At the LDA level, a neutral V<sub>Ga</sub> center (next to 3 As and 1 Sb) in Ga<sub>3</sub>PAsSb (space group P3m1) (24-atom supercell, referenced to the pure elements) (remark: doubtful: it includes the strain energy of another functional's geometry) shows a defect formation energy of 2.96 eV. According to PBE, a neutral V<sub>O</sub> center (site 1 of 2) in BaZrO<sub>3</sub> (barium zirconate) (space group P4/mmm) (in-plane strain: +1.5% biaxial, plane: (001), cell size: 30 atoms, μ<sub>i</sub> = μ<sub>i</sub>(pure element)) has a defect formation energy of 6.44 eV.